DFT results

Crystal	Space group	Case	Theory	Remark	γ_surf [J m-2]
tetragonal TaPtNiCu	I-4m2, No. 119	(1 0 0) surface plane, film thickness 7.5 Å	GAM	doubtful: it includes the strain energy of another functional's geometry	2.40